{"compound": "P on Si's site with added H near the interface of SiO2 on the polar faces of 4H-SiC", "system": "3.2 Å into the 4H-SiC from interface 1, the Si face, (0001), of 4H-SiC against SiO2", "method": "HISS", "remark": "one site in one model; a metastable level in HSE06; the same calculation in HSE06 missed its lab check", "trap energy ET − EV for the +1/0 transition, with EV of 4H-SiC [eV]": 1.68}